Relaxed structures from a DFT study of these cases:
- an O vacancy with added 2 F near the interface of monoclinic HfO2(001) on amorphous SiO2
- an O vacancy near the interface of monoclinic HfO2(001) on amorphous SiO2

They can include metastable forms and reference structures, such as a clean host or a free molecule. Learned potentials proposed many of the starting structures, and made any amorphous part.

A periodic cell (F2Hf50O177Si39), relaxed in r2SCAN:
268
Lattice="11.4649 0 0 0.1224 11.5557 0 0 0 26.6217" pbc="T T T"
O 10.53 1.813 0.096
O 0.532 4.066 0.07
O 2.876 8.608 0.117
O 7.926 8.789 0.13
O 3.468 11.279 0.094
O 1.249 6.703 0.219
F 5.391 7.653 0.235
O 6.119 4.235 0.307
O 2.775 2.243 0.494
O 9.66 5.273 0.536
O 0.585 9.289 0.528
O 7.466 0.219 0.663
Hf 5.688 11.395 0.721
Hf 3.499 6.74 1.004
Hf 9.972 9 0.975
Hf 0.795 2.22 1.23
Hf 7.763 4.467 1.23
Hf 9.148 0.772 1.405
Hf 4.712 3.197 1.378
O 3.4 4.775 1.646
Hf 0.131 5.569 1.595
Hf 2.429 10.083 1.56
Hf 6.776 7.946 1.71
O 1.199 0.294 1.773
O 8.318 2.667 1.775
O 5.876 9.707 1.914
O 10.63 7.346 1.995
F 5.294 6.29 2.063
O 5.476 1.441 2.37
O 7.786 6.164 2.417
O 10.142 10.661 2.405
O 0.887 3.761 2.56
O 3.356 8.346 2.579
O 10.822 1.728 2.74
O 8.569 8.671 2.678
O 6.319 3.992 2.811
O 1.713 6.295 2.795
O 3.883 10.97 2.772
O 3.57 2.859 3.245
O 10.344 5.126 3.246
O 8.19 0.576 3.298
O 1.281 9.729 3.283
Hf 7.141 2.287 3.687
Hf 2.599 4.597 3.687
Hf 9.479 6.975 3.702
O 6.135 7.752 3.692
Hf 0.345 11.547 3.657
Hf 4.87 9.37 3.789
Hf 3.984 1.05 4.036
Hf 6.272 5.715 4.119
Hf 1.784 7.928 4.144
Hf 8.667 10.305 4.093
Hf 10.851 3.344 4.162
O 1.942 0.794 4.401
O 4.291 5.418 4.444
O 6.651 10.184 4.436
O 8.849 3.05 4.492
O 11.225 7.571 4.549
O 5.869 1.333 5.048
O 10.557 10.55 5.048
O 1.309 3.633 5.102
O 8.206 5.929 5.087
O 3.661 8.251 5.169
O 11.153 1.47 5.337
O 8.939 8.395 5.348
O 6.584 3.797 5.37
O 2.046 6.082 5.411
O 4.368 10.737 5.363
O 3.594 2.039 5.913
O 1.366 8.962 5.932
O 8.297 11.285 5.948
O 10.491 4.378 5.962
O 5.941 6.538 6.062
Hf 1.594 1.739 6.289
Hf 8.46 4.07 6.331
Hf 10.842 8.625 6.333
Hf 6.29 10.984 6.31
Hf 3.916 6.356 6.38
Hf 9.91 0.424 6.714
Hf 5.318 2.762 6.713
Hf 0.764 5.066 6.787
Hf 7.678 7.342 6.757
Hf 3.107 9.656 6.753
O 2.129 11.444 7.038
O 8.956 2.242 7.118
O 4.336 4.525 7.125
O 6.683 9.113 7.062
O 11.305 6.858 7.224
O 10.882 10.277 7.646
O 6.213 1.061 7.663
O 1.647 3.354 7.713
O 8.57 5.66 7.754
O 3.999 7.952 7.771
O 4.779 10.526 7.939
O 0.098 1.295 7.953
O 7.007 3.638 7.987
O 2.435 5.921 8.042
O 9.338 8.202 8.014
O 8.835 0.094 8.529
O 4.28 2.438 8.548
O 2.011 9.306 8.517
O 11.15 4.715 8.625
O 6.667 7.042 8.676
Hf 7.91 1.882 8.899
Hf 5.662 8.808 8.938
Hf 1.084 11.116 8.881
Hf 3.314 4.21 8.976
Hf 10.221 6.523 9.059
Hf 4.7 0.603 9.289
Hf 9.381 9.832 9.35
Hf 0.157 2.899 9.374
Hf 7.096 5.213 9.428
Hf 2.491 7.556 9.456
O 2.702 0.259 9.668
O 7.387 9.55 9.704
O 9.633 2.449 9.864
O 5.089 4.901 9.852
O 0.521 7.111 9.912
O 11.26 10.126 10.206
O 6.591 0.841 10.252
O 2.021 3.175 10.306
O 8.96 5.386 10.397
O 4.43 7.735 10.393
O 0.454 0.993 10.548
O 7.326 3.297 10.531
O 5.133 10.231 10.513
O 2.824 5.603 10.639
O 9.681 7.924 10.72
O 4.315 1.613 11.08
O 2.109 8.84 11.113
O 8.966 10.95 11.137
O 11.249 3.87 11.263
Hf 2.308 1.207 11.533
O 6.711 6.113 11.52
Hf 9.21 3.631 11.589
Hf 4.706 5.92 11.63
Hf 7.055 10.462 11.595
Hf 0.112 8.252 11.707
Hf 6.13 2.195 11.793
Hf 10.748 11.532 11.833
Hf 3.854 9.465 11.903
Hf 1.552 4.589 12.037
Hf 8.41 7.029 12.372
O 7.515 8.754 12.357
O 3.023 11.142 12.356
O 5.003 3.85 12.488
O 1.459 6.877 12.571
O 10.998 9.832 12.714
O 9.637 1.655 12.794
O 7.207 0.666 12.877
O 2.535 2.885 12.852
O 7.605 3.072 13.048
O 4.006 7.712 13.008
O 0.694 0.659 13.148
O 9.35 4.935 13.096
O 5.458 10.501 13.086
O 10.482 7.069 13.166
O 3.284 5.391 13.275
Si 3.994 3.094 13.546
O 4.774 1.588 13.617
Si 8.248 1.703 13.645
Si 2.712 6.884 13.592
O 0.476 4.78 13.663
Si 10.586 5.584 13.94
Si 5.03 0.036 14.245
O 1.596 9.823 14.266
O 8.078 6.938 14.357
Si 0.833 11.293 14.467
O 3.883 3.52 15.057
O 2.29 7.4 15.072
O 3.93 11.009 15.088
O 10.788 11.038 15.058
O 8.201 1.672 15.27
O 6.14 0.233 15.391
O 10.406 5.395 15.543
Si 1.591 8.793 15.534
O 8.936 9.141 15.545
O 1.531 0.416 15.713
Si 8.225 7.679 15.765
O 11.501 8.636 15.928
Si 10.338 9.784 15.997
Si 6.891 1.377 16.233
Si 2.9 11.111 16.313
O 5.994 2.729 16.429
O 6.763 7.845 16.415
Si 4.604 3.578 16.488
O 2.417 9.593 16.692
O 4.787 5.153 16.784
O 9.046 6.93 16.98
Si 10.261 5.873 17.078
O 3.527 2.964 17.514
O 10.24 10.322 17.502
O 3.424 0.31 17.575
O 0.168 6.581 17.572
O 7.212 0.778 17.7
O 4.571 7.708 17.66
Si 6.082 8.315 17.785
Si 4.209 6.145 17.933
O 6.32 9.903 17.861
O 2.63 5.978 18.12
O 10.015 4.709 18.227
Si 3.083 1.684 18.377
O 1.507 1.694 18.702
Si 7.036 11.078 18.713
Si 1.217 6.372 18.775
Si 10.069 10.577 19.073
O 6.654 7.703 19.192
O 4.982 5.665 19.269
O 8.47 10.678 19.373
O 10.742 0.369 19.459
O 1.364 7.723 19.633
O 3.986 1.735 19.698
Si 10.716 4.389 19.689
O 0.663 5.187 19.726
Si 0.387 1.467 19.855
O 10.761 9.373 19.917
O 5.95 11.38 19.87
O 11.021 2.838 19.98
Si 6.148 6.44 20.067
O 7.395 5.468 20.339
Si 0.745 8.919 20.497
O 1.824 10.139 20.458
Si 4.829 0.788 20.69
O 9.807 4.866 20.945
O 1.185 1.011 21.216
O 5.853 1.713 21.516
O 5.475 6.823 21.504
O 3.686 -0.001 21.565
Si 8.34 5.02 21.571
Si 2.202 11.246 21.596
O 5.218 4.187 21.992
O 0.571 8.475 22.052
O 7.754 3.601 22.159
Si 6.255 3 22.382
Si 5.044 5.692 22.58
O 8.315 6.191 22.72
O 1.727 10.605 23.032
O 3.564 5.84 23.15
Si 0.763 9.322 23.417
O 6.079 2.464 23.911
O 6.023 5.79 23.867
Si 7.397 6.593 24.013
O 10.79 9.797 23.96
O 10.122 0.686 24.332
O 7.091 8.151 24.271
O 11.323 2.946 24.414
O 1.72 4.755 24.425
O 8.287 10.369 24.513
O 3.57 1.368 24.595
Si 3.256 5.167 24.602
O 1.35 8.389 24.605
O 10.687 5.444 24.759
Si 9.81 10.745 24.807
Si 4.825 2.393 24.908
O 4.125 3.836 24.919
Si 0.347 4.34 25.082
Si 11.125 1.571 25.196
O 8.137 6.019 25.346
Si 7.26 9.392 25.32
O 1.142 0.976 25.633
O 5.958 10.23 25.729
O 3.593 6.163 25.78
Si 9.691 6.188 25.787
Si 2.764 1.033 25.967
O 10.173 7.692 26.003
Si 1.377 8.205 26.207
O 5.247 1.835 26.391
O 9.978 10.748 26.426

A periodic cell (F2Hf50O177Si39), relaxed in r2SCAN:
268
Lattice="11.4649 0 0 0.1224 11.5557 0 0 0 26.6217" pbc="T T T"
O 10.526 1.884 0.14
O 0.642 4.11 0.099
O 2.859 8.662 0.101
O 7.981 8.99 0.15
O 3.449 11.339 0.071
O 6.159 4.121 0.345
F 7.343 6.483 0.268
O 1.166 6.813 0.278
O 9.696 5.293 0.422
O 2.826 2.317 0.531
O 0.572 9.374 0.506
O 7.453 0.267 0.651
Hf 5.695 11.357 0.683
F 5.13 7.256 0.883
Hf 9.986 9.058 0.967
Hf 3.183 6.737 1.107
Hf 0.816 2.25 1.248
Hf 7.758 4.576 1.248
Hf 9.125 0.829 1.413
Hf 4.747 3.171 1.403
Hf 2.416 10.129 1.548
Hf 11.505 5.569 1.599
Hf 6.915 7.91 1.66
O 1.212 0.331 1.786
O 8.336 2.729 1.816
O 3.65 4.895 1.82
O 5.886 9.661 1.858
O 10.587 7.363 2.014
O 5.484 1.448 2.389
O 10.12 10.692 2.413
O 0.895 3.794 2.577
O 7.786 6.124 2.65
O 3.25 8.364 2.588
O 8.565 8.661 2.725
O 10.835 1.749 2.76
O 6.289 4.032 2.848
O 1.712 6.282 2.765
O 3.904 10.956 2.751
O 8.156 0.579 3.298
O 3.524 2.831 3.253
O 10.323 5.122 3.25
O 1.246 9.748 3.271
O 5.869 7.529 3.431
Hf 0.222 0.007 3.667
Hf 7.16 2.317 3.685
Hf 2.636 4.598 3.72
Hf 4.874 9.323 3.714
Hf 9.484 6.981 3.754
Hf 3.999 1.038 4.038
Hf 8.674 10.318 4.097
Hf 10.868 3.343 4.181
Hf 6.336 5.669 4.227
Hf 1.777 7.955 4.152
O 1.953 0.769 4.421
O 8.867 3.049 4.529
O 4.326 5.371 4.51
O 6.667 10.018 4.452
O 11.245 7.555 4.573
O 5.885 1.322 5.045
O 1.323 3.627 5.122
O 10.557 10.554 5.054
O 8.245 5.936 5.204
O 3.663 8.244 5.158
O 11.163 1.47 5.35
O 4.391 10.716 5.334
O 6.619 3.788 5.412
O 2.059 6.081 5.404
O 8.961 8.397 5.378
O 3.613 2.037 5.917
O 1.375 8.987 5.923
O 8.289 11.301 5.928
O 10.513 4.383 5.981
O 5.958 6.618 6.069
Hf 1.61 1.732 6.296
Hf 6.288 10.961 6.296
Hf 8.496 4.058 6.38
Hf 3.93 6.357 6.384
Hf 10.861 8.623 6.351
Hf 9.914 0.415 6.72
Hf 5.332 2.745 6.728
Hf 3.132 9.655 6.743
Hf 0.787 5.063 6.8
Hf 7.716 7.346 6.82
O 2.159 11.444 7.049
O 8.99 2.234 7.148
O 4.381 4.534 7.149
O 6.728 9.128 7.105
O 11.328 6.859 7.242
O 6.225 1.043 7.666
O 1.667 3.351 7.722
O 10.894 10.275 7.651
O 8.592 5.647 7.818
O 4.017 7.959 7.773
O 4.79 10.522 7.932
O 0.116 1.286 7.956
O 7.031 3.622 8.015
O 2.457 5.921 8.041
O 9.363 8.195 8.034
O 8.838 0.08 8.526
O 2.017 9.296 8.504
O 4.292 2.43 8.551
O 11.171 4.71 8.64
O 6.679 7.036 8.701
Hf 7.927 1.871 8.919
Hf 5.678 8.81 8.948
Hf 1.105 11.111 8.883
Hf 3.336 4.209 8.981
Hf 10.245 6.517 9.082
Hf 4.718 0.597 9.293
Hf 0.175 2.89 9.381
Hf 9.394 9.829 9.364
Hf 7.116 5.205 9.461
Hf 2.509 7.56 9.458
O 2.721 0.247 9.676
O 7.403 9.543 9.725
O 9.651 2.436 9.884
O 5.106 4.888 9.868
O 0.545 7.106 9.926
O 11.275 10.129 10.209
O 6.604 0.84 10.262
O 2.039 3.172 10.31
O 8.981 5.397 10.444
O 4.442 7.734 10.397
O 0.474 0.991 10.549
O 5.147 10.233 10.517
O 7.351 3.294 10.553
O 2.84 5.603 10.638
O 9.702 7.936 10.714
O 4.331 1.615 11.081
O 2.127 8.854 11.106
O 8.978 10.961 11.139
O 11.269 3.86 11.272
Hf 2.325 1.206 11.537
O 6.72 6.108 11.52
Hf 9.232 3.622 11.615
Hf 4.715 5.919 11.638
Hf 7.072 10.46 11.608
Hf 0.13 8.267 11.705
Hf 6.143 2.194 11.806
Hf 10.759 11.544 11.834
Hf 3.869 9.469 11.908
Hf 1.572 4.588 12.033
Hf 8.424 7.019 12.359
O 7.54 8.752 12.357
O 3.043 11.146 12.368
O 5.015 3.848 12.497
O 1.475 6.896 12.574
O 11.008 9.843 12.713
O 9.647 1.657 12.814
O 7.221 0.666 12.89
O 2.546 2.885 12.851
O 4.023 7.715 13.009
O 0.703 0.662 13.145
O 7.614 3.074 13.066
O 9.377 4.924 13.118
O 10.489 7.075 13.141
O 5.475 10.499 13.094
O 3.296 5.398 13.274
Si 4.004 3.088 13.55
O 4.78 1.583 13.618
Si 2.727 6.891 13.593
Si 8.255 1.706 13.665
O 0.503 4.791 13.659
Si 10.618 5.603 13.93
Si 5.035 0.033 14.252
O 8.049 6.916 14.328
O 1.607 9.826 14.258
Si 0.836 11.291 14.462
O 3.883 3.515 15.057
O 2.312 7.408 15.073
O 3.935 10.998 15.089
O 10.791 11.028 15.053
O 8.2 1.679 15.289
O 6.136 0.246 15.402
O 10.466 5.479 15.532
Si 1.6 8.796 15.526
O 8.944 9.102 15.512
O 1.534 0.423 15.702
Si 8.175 7.668 15.731
O 11.507 8.622 15.896
Si 10.336 9.759 15.973
Si 6.884 1.39 16.249
O 6.71 7.903 16.348
Si 2.899 11.118 16.308
O 5.989 2.747 16.442
Si 4.595 3.595 16.491
O 2.402 9.606 16.694
O 4.755 5.177 16.767
O 8.927 6.869 16.955
Si 10.208 5.896 17.065
O 3.513 2.984 17.512
O 10.217 10.287 17.479
O 3.427 0.325 17.561
O 4.51 7.742 17.58
O 7.2 0.781 17.711
O 11.473 6.704 17.668
Si 6.028 8.325 17.736
Si 4.102 6.191 17.861
O 6.289 9.907 17.87
O 2.509 6.052 17.958
O 10.023 4.644 18.119
Si 3.072 1.696 18.364
O 1.494 1.695 18.673
Si 7.022 11.075 18.717
Si 1.153 6.401 18.756
Si 10.06 10.558 19.049
O 6.573 7.655 19.123
O 4.767 5.724 19.256
O 10.737 0.351 19.42
O 8.463 10.66 19.359
Si 10.698 4.361 19.596
O 3.972 1.743 19.685
O 0.65 5.151 19.652
O 1.375 7.694 19.684
Si 0.371 1.458 19.822
O 10.993 2.821 19.947
O 10.767 9.361 19.89
O 5.95 11.393 19.882
Si 6.028 6.404 19.997
O 7.228 5.338 20.148
Si 0.742 8.921 20.499
O 1.828 10.137 20.455
Si 4.825 0.813 20.684
O 9.725 4.889 20.773
O 1.171 1.014 21.184
Si 8.25 5.053 21.373
O 5.842 1.764 21.486
O 5.442 6.809 21.462
O 3.68 0.024 21.56
Si 2.2 11.262 21.579
O 7.737 3.671 22.107
O 5.193 4.209 22.076
O 0.537 8.513 22.059
O 8.203 6.37 22.338
Si 6.263 3.028 22.38
Si 5.076 5.738 22.62
O 1.721 10.641 23.023
O 3.626 5.913 23.263
Si 0.743 9.373 23.409
O 6.13 5.903 23.834
Si 7.546 6.658 23.81
O 6.146 2.425 23.893
O 10.783 9.867 23.966
O 10.159 0.769 24.34
O 7.29 8.18 24.283
O 1.906 4.441 24.4
O 11.198 3.082 24.473
O 8.295 10.505 24.504
O 3.575 1.485 24.59
O 1.329 8.434 24.592
Si 3.336 5.131 24.662
O 11.093 5.678 24.817
O 8.536 5.887 24.805
Si 9.826 10.838 24.814
Si 4.909 2.411 24.917
O 4.352 3.912 24.978
Si 0.491 4.368 25.1
Si 11.105 1.684 25.23
Si 7.335 9.457 25.297
O 1.155 1.152 25.669
Si 9.831 6.232 25.669
O 5.957 10.186 25.691
O 3.422 6.114 25.886
Si 2.796 1.134 25.971
O 10.139 7.765 26.003
Si 1.356 8.286 26.188
O 5.265 1.785 26.386
O 9.996 10.834 26.432

A periodic cell (F2Hf50O177Si39), relaxed in HSE06:
268
Lattice="11.4649 0 0 0.1224 11.5557 0 0 0 26.6217" pbc="T T T"
O 10.53 1.872 0.146
O 0.631 4.102 0.103
O 2.845 8.656 0.108
O 7.982 8.971 0.139
O 3.451 11.335 0.082
F 7.322 6.465 0.284
O 1.166 6.808 0.284
O 6.162 4.093 0.354
O 9.689 5.291 0.425
O 2.825 2.312 0.539
O 0.568 9.367 0.514
O 7.456 0.27 0.652
Hf 5.705 11.354 0.677
F 5.121 7.277 0.874
Hf 9.985 9.053 0.968
Hf 3.181 6.738 1.108
Hf 0.817 2.245 1.253
Hf 7.751 4.569 1.257
Hf 9.122 0.83 1.422
Hf 4.743 3.167 1.413
Hf 11.5 5.569 1.603
Hf 2.411 10.125 1.556
Hf 6.91 7.91 1.662
O 1.214 0.329 1.798
O 8.337 2.727 1.829
O 3.654 4.898 1.832
O 5.889 9.664 1.864
O 10.583 7.358 2.022
O 5.479 1.449 2.396
O 10.113 10.692 2.416
O 0.888 3.795 2.58
O 3.24 8.364 2.593
O 7.78 6.125 2.657
O 8.564 8.657 2.722
O 10.84 1.745 2.762
O 1.712 6.277 2.765
O 3.899 10.947 2.763
O 6.294 4.029 2.852
O 8.154 0.576 3.3
O 3.519 2.828 3.252
O 10.32 5.119 3.251
O 1.242 9.746 3.273
O 5.861 7.524 3.422
Hf 0.22 0.003 3.671
Hf 7.159 2.311 3.689
Hf 2.635 4.595 3.72
Hf 4.87 9.319 3.715
Hf 9.481 6.974 3.756
Hf 3.992 1.034 4.044
Hf 8.667 10.314 4.101
Hf 10.864 3.34 4.186
Hf 6.331 5.668 4.231
Hf 1.769 7.951 4.156
O 1.949 0.768 4.429
O 8.864 3.046 4.537
O 4.323 5.366 4.519
O 6.663 10.011 4.46
O 11.241 7.553 4.579
O 5.877 1.322 5.049
O 1.315 3.627 5.126
O 10.548 10.556 5.056
O 8.236 5.937 5.208
O 3.654 8.246 5.16
O 4.394 10.711 5.337
O 11.164 1.466 5.352
O 6.62 3.785 5.412
O 2.06 6.078 5.403
O 8.963 8.392 5.377
O 3.61 2.037 5.914
O 1.372 8.985 5.922
O 8.285 11.3 5.925
O 10.51 4.383 5.978
O 5.953 6.623 6.063
Hf 1.609 1.733 6.296
Hf 6.288 10.961 6.296
Hf 8.496 4.057 6.379
Hf 3.928 6.358 6.382
Hf 10.86 8.623 6.351
Hf 9.909 0.416 6.724
Hf 5.328 2.748 6.731
Hf 3.127 9.658 6.746
Hf 0.782 5.064 6.803
Hf 7.71 7.348 6.823
O 6.727 9.13 7.113
O 2.154 11.443 7.053
O 8.986 2.233 7.153
O 4.379 4.535 7.154
O 11.323 6.858 7.246
O 6.216 1.044 7.669
O 1.659 3.353 7.725
O 10.886 10.276 7.652
O 8.581 5.65 7.817
O 4.007 7.962 7.773
O 4.791 10.52 7.932
O 0.116 1.284 7.957
O 7.032 3.618 8.011
O 2.456 5.917 8.037
O 9.363 8.192 8.034
O 8.832 0.077 8.523
O 4.287 2.43 8.546
O 2.014 9.298 8.504
O 11.166 4.707 8.632
O 6.671 7.035 8.693
Hf 7.921 1.867 8.916
Hf 5.674 8.809 8.945
Hf 1.101 11.109 8.881
Hf 3.333 4.206 8.977
Hf 10.24 6.512 9.079
Hf 4.71 0.596 9.293
Hf 0.167 2.889 9.383
Hf 9.385 9.827 9.368
Hf 7.109 5.205 9.459
Hf 2.499 7.558 9.456
O 2.715 0.254 9.674
O 7.397 9.541 9.732
O 9.646 2.433 9.884
O 5.101 4.888 9.869
O 0.539 7.103 9.928
O 11.265 10.136 10.207
O 6.593 0.844 10.263
O 2.029 3.179 10.312
O 8.972 5.39 10.432
O 4.432 7.739 10.393
O 7.35 3.291 10.546
O 5.145 10.23 10.516
O 0.475 0.992 10.553
O 2.839 5.603 10.634
O 9.702 7.928 10.716
O 4.324 1.621 11.072
O 2.12 8.841 11.104
O 8.974 10.955 11.139
O 11.261 3.862 11.261
Hf 2.328 1.209 11.533
O 6.715 6.114 11.512
Hf 9.227 3.62 11.604
Hf 4.711 5.924 11.629
Hf 7.068 10.458 11.608
Hf 0.123 8.26 11.706
Hf 6.135 2.2 11.803
Hf 10.758 11.539 11.834
Hf 3.86 9.468 11.902
Hf 1.564 4.59 12.028
Hf 8.414 7.022 12.371
O 7.532 8.754 12.364
O 3.028 11.14 12.351
O 5.013 3.857 12.494
O 1.467 6.882 12.573
O 11.016 9.841 12.709
O 9.635 1.649 12.812
O 2.545 2.89 12.849
O 7.207 0.671 12.887
O 4.012 7.706 12.995
O 7.615 3.071 13.053
O 9.361 4.934 13.102
O 5.461 10.507 13.09
O 0.687 0.648 13.157
O 10.481 7.071 13.151
O 3.289 5.39 13.266
Si 4 3.106 13.545
O 4.78 1.599 13.601
O 0.484 4.783 13.646
Si 2.721 6.883 13.586
Si 8.246 1.704 13.659
Si 10.602 5.593 13.923
Si 5.029 0.052 14.238
O 8.034 6.91 14.337
O 1.603 9.816 14.262
Si 0.814 11.268 14.465
O 3.896 3.518 15.056
O 2.317 7.404 15.063
O 10.776 10.993 15.061
O 3.915 11.051 15.071
O 8.187 1.683 15.281
O 6.125 0.257 15.391
O 10.449 5.441 15.523
Si 1.618 8.792 15.53
O 8.968 9.051 15.55
O 1.498 0.398 15.713
Si 8.175 7.633 15.751
O 11.538 8.621 15.937
Si 10.347 9.733 16
Si 6.877 1.39 16.245
Si 2.888 11.124 16.297
O 6.718 7.892 16.374
O 5.987 2.744 16.454
Si 4.593 3.589 16.497
O 2.443 9.598 16.677
O 4.744 5.167 16.786
O 8.911 6.802 16.96
Si 10.198 5.84 17.06
O 3.507 2.972 17.507
O 10.217 10.272 17.499
O 3.402 0.325 17.558
O 4.514 7.726 17.595
O 7.194 0.766 17.699
O 11.463 6.65 17.654
Si 6.029 8.312 17.755
Si 4.096 6.181 17.879
O 6.287 9.892 17.892
O 2.504 6.05 17.98
O 10.023 4.593 18.117
Si 3.06 1.692 18.363
O 1.486 1.701 18.683
Si 7.02 11.072 18.719
Si 1.133 6.378 18.758
O 6.569 7.641 19.141
Si 10.054 10.557 19.063
O 4.761 5.715 19.27
O 10.735 0.348 19.419
O 8.458 10.669 19.364
Si 10.688 4.334 19.602
O 3.962 1.731 19.682
O 0.635 5.131 19.657
O 1.325 7.676 19.681
Si 0.37 1.446 19.831
O 10.748 9.367 19.919
O 5.953 11.402 19.881
O 10.991 2.804 19.974
Si 6.019 6.394 20.009
O 7.212 5.324 20.159
Si 0.721 8.904 20.51
O 1.821 10.104 20.46
Si 4.814 0.805 20.681
O 9.707 4.868 20.766
O 1.171 0.983 21.181
Si 8.239 5.034 21.375
O 3.676 0 21.545
O 5.815 1.76 21.495
O 5.433 6.803 21.47
Si 2.198 11.233 21.574
O 7.726 3.652 22.107
O 5.191 4.207 22.09
O 0.526 8.494 22.068
O 8.2 6.349 22.341
Si 6.251 3.018 22.385
Si 5.073 5.735 22.63
O 1.725 10.616 23.018
O 3.624 5.907 23.272
Si 0.74 9.36 23.412
O 6.128 5.911 23.837
Si 7.544 6.661 23.805
O 6.134 2.414 23.897
O 10.785 9.866 23.964
O 10.168 0.761 24.349
O 7.29 8.186 24.264
O 1.898 4.444 24.406
O 11.205 3.067 24.48
O 8.3 10.499 24.5
O 3.567 1.479 24.598
O 1.321 8.43 24.601
Si 3.329 5.125 24.667
O 11.08 5.66 24.82
O 8.531 5.908 24.812
Si 9.829 10.832 24.815
Si 4.899 2.405 24.921
O 4.342 3.904 24.979
Si 0.485 4.358 25.106
Si 11.111 1.674 25.24
Si 7.339 9.452 25.29
O 1.159 1.151 25.689
Si 9.829 6.228 25.675
O 5.967 10.181 25.69
O 3.415 6.099 25.894
Si 2.802 1.13 25.985
O 10.155 7.753 26.015
Si 1.345 8.279 26.196
O 5.247 1.775 26.388
O 9.992 10.821 26.43
